Simulation summary

chalcopyrite CuGaS2 [I-42d] | r2SCAN | bulk modulus: 86 GPa; vs expt.: bulk modulus = 96 GPa (gallite, isothermal, static compression)